cubic YAg4Al (space group F-43m, cubic); DFT (PBEsol); bulk modulus 103 GPa
CaMg2Pt3 (space group P4/mmm); PET-OMat-S (machine-learned potential); bulk modulus 103 GPa
tetragonal BeCu2PbSe4 (space group I-42m, tetragonal); PET-OMAD-S (machine-learned potential); bulk modulus 61 GPa
hexagonal ZrPdSn (space group P6_3mc, hexagonal); DFT (PBEsol); bulk modulus 125 GPa
orthorhombic ordered BaCdZn0.5Hg0.5Cu2 (space group C222, orthorhombic); r2SCAN meta-GGA; bulk modulus 52 GPa
orthorhombic VMoSi (space group Ima2, orthorhombic); PET-MAD-S 1.6 (machine-learned potential); bulk modulus 198 GPa
YOs2P2 (space group I4/mmm); PET-OMat-S (machine-learned potential); bulk modulus 169 GPa
cubic Ba2TiMnO6 (space group Fm-3m, cubic); HISS (remark: not the ground state); bulk modulus 198 GPa
rhombohedral CaBi2HfO6 (space group R3, rhombohedral); MACE-MPA-0 (machine-learned potential); bulk modulus 84 GPa
ZrNi2Si2 (space group I4/mmm), at 5 GPa; DFT (PBEsol); bulk modulus 207 GPa
SnPbTi2O6 (space group I4mm); MACE-MPA-0+D3(BJ) (machine-learned potential); bulk modulus 49 GPa
Pb2Ca2IBr7 (space group Cm); rVV10; bulk modulus 17 GPa